DFT results

HfSi3C4 [Amm2, orthorhombic], Imm2-type order, 42% pairs of dissimilar atoms by AK13 -> theoretical band gap 1.54 eV
zinc-blende Si0.5Ge0.5 by HSE06 hybrid DFT -> theoretical band gap 1.12 eV [observed: Si0.5Ge0.5 (alloy, amorphous): optical gap = 1.45 eV (film, hydrogenated a-Si,Ge:H, about 50 at.% Ge, glow discharge, Tauc plot)]
CdSnO3 [R32, rhombohedral], R3-type order, 75% pairs of dissimilar atoms by HSE06 hybrid DFT -> theoretical band gap 2.16 eV [observed: CdSnO3 (perovskite): band gap = 3.0 eV]
Al4SnSiTe2 [I-4, tetragonal] by PBEsol+D3(BJ) -> theoretical band gap 0.91 eV